Crystal & Space group & Case & Theory & Result \\
\hline
Ta4Ga2CN & P-3m1 & on the lattice of Ta4Al2CN & r²SCAN & mean nearest-neighbour distance 2.348 angstrom; average nearest-neighbor distance at the 12-coordinate Ga site 2.919 angstrom \\
CsKSb2SSe3 & P1 & -2.25% biaxial strain in (001), no Poisson relaxation & r²SCAN & mean nearest-neighbour distance 2.742 angstrom; shortest center-to-vertex distance in the Cs coordination polyhedron 3.465 angstrom; longest Cs bond length in the first coordination shell 3.678 angstrom \\
ScCu2In intermetallic & Fm-3m & in the GdCu2In lattice & GGA-PBEsol & mean nearest-neighbour distance 2.847 angstrom; average nearest-neighbor distance at the 8-coordinate Sc site 2.847 angstrom \\
LiBGeO4 & I-4 & in the LiBSiO4 lattice & HSE & mean nearest-neighbour distance 1.567 angstrom; average nearest-neighbor distance at the 4-coordinate Ge site 1.741 angstrom \\
wurtz-kesterite Ag2ZnSiS4 & - & -3% strain along [001], no Poisson relaxation & HSE & mean nearest-neighbour distance 2.248 angstrom; shortest center-to-vertex distance in the Ag coordination polyhedron 2.507 angstrom; longest Ag bond length in the first coordination shell 2.583 angstrom \\
Al5N2P2Sb & R3m & +2.25% strain along [11-20], no Poisson relaxation & r²SCAN & mean nearest-neighbour distance 2.119 angstrom; shortest center-to-vertex distance in the Al coordination polyhedron 1.865 angstrom; longest Al bond length in the first coordination shell 2.367 angstrom \\
Tl4BiSb3 & I4/mmm & on the lattice of In4BiSb3 & rVV10 & mean nearest-neighbour distance 3.491 angstrom; average nearest-neighbor distance at the 12-coordinate Tl site 3.520 angstrom \\
Ge5C3 & R3m & on the lattice of Si5C3 & r²SCAN & mean nearest-neighbour distance 1.875 angstrom; d_avg (Ge site to first-shell neighbours) 2.037 angstrom \\
silver titanium tin carbide AgTi4SnC2 & P-6m2 & in the MgTi4SnC2 lattice & r²SCAN & mean nearest-neighbour distance 2.361 angstrom; average nearest-neighbor distance at the 12-coordinate Ag site 3.093 angstrom \\
TaNb3Mo4 & Pmmm & +1.6% uniaxial strain along [010], other dimensions held & r²SCAN & mean nearest-neighbour distance 2.785 angstrom; shortest center-to-vertex distance in the Mo coordination polyhedron 2.781 angstrom; longest Mo bond length in the first coordination shell 2.817 angstrom \\
InGa2Zn intermetallic & R-3m & in the InGa2Al lattice & r²SCAN & mean nearest-neighbour distance 2.843 angstrom; average nearest-neighbor distance at the 12-coordinate Zn site 2.924 angstrom \\
magnesium cadmium sulfide Mg3CdS4 & R-3m & in the Mg3ZnS4 lattice & r²SCAN & mean nearest-neighbour distance 2.572 angstrom; average nearest-neighbor distance at the 6-coordinate Cd site 2.655 angstrom \\